{"compound": "Y2Te2S", "system": "neutral S on the Te site in a sheet, calculated in a cell of 35 atoms", "method": "rSCAN", "VBM depth below vacuum [eV]": 6.15}
{"compound": "monoclinic BiSb3SeTe5", "space_group": "Cm", "system": "2D form, 3 layers thick", "method": "PBE+D3(BJ)", "remark": "doubtful", "VBM depth below vacuum [eV]": 4.49}
{"compound": "TlGeF3", "system": "Pb-for-Tl substitution in a sheet, 1 out of 4", "method": "DFT (PBEsol)", "remark": "doubtful", "VBM depth below vacuum [eV]": 3.83}
{"compound": "(010)-oriented orthorhombic RbO surface", "space_group": "Immm", "system": "11.9-Å-thick slab", "method": "DFT (r2SCAN)", "VBM depth below vacuum [eV]": 2.69}
{"compound": "(11-20)-oriented rhombohedral InGaTe2 surface", "space_group": "R-3m", "system": "8.6-Å-thick slab", "method": "DFT (PBEsol)", "VBM depth below vacuum [eV]": 5.01}
{"compound": "trigonal HfZr3S8", "space_group": "P-3m1", "system": "2D form, 2 layers thick", "method": "PBE+D3(BJ)", "VBM depth below vacuum [eV]": 6.37}
{"compound": "CaH2O2", "space_group": "P-3m1", "system": "sheet, 3 layers", "method": "revPBE+D3(BJ)", "VBM depth below vacuum [eV]": 4.71}
{"compound": "MgZnO2", "system": "(110) film, about 8 Å thick ({100} on the underlying cubic axes)", "method": "DFT (PBEsol)", "VBM depth below vacuum [eV]": 4.57}
{"compound": "monoclinic BiSb3Se4Te2", "space_group": "Pm", "system": "2D form, 2 layers thick", "method": "r²SCAN+D3(BJ)", "remark": "doubtful", "VBM depth below vacuum [eV]": 5.50}
{"compound": "rhombohedral CdPTe3", "space_group": "R-3", "system": "2D form, 1-layer", "method": "PW91", "VBM depth below vacuum [eV]": 5.12}
{"compound": "(010)-oriented orthorhombic Ga2AlSbAs2 surface", "space_group": "Imm2", "system": "8.3-Å-thick slab", "method": "hybrid DFT (HSE06)", "VBM depth below vacuum [eV]": 5.20}
{"compound": "GaAlNAs", "space_group": "P3m1", "system": "(11-20) surface, 5.3 Å film", "method": "DFT (PBEsol)", "VBM depth below vacuum [eV]": 5.03}
{"compound": "triclinic As2S3", "space_group": "P-1", "system": "2D form, 1-layer", "method": "DFT (LDA)", "VBM depth below vacuum [eV]": 5.80}
{"compound": "(11-20)-oriented trigonal InGaSb2 surface", "space_group": "P3m1", "system": "4.4-Å-thick slab", "method": "DFT (PBEsol)", "VBM depth below vacuum [eV]": 5.09}
{"compound": "(11-20)-oriented wurtzite CuCl surface", "system": "7.6-Å-thick slab", "method": "HSE06+D3(BJ)", "VBM depth below vacuum [eV]": 6.30}
{"compound": "Ga3TeS2", "system": "2D form", "method": "DFT (PBE)", "VBM depth below vacuum [eV]": 5.67}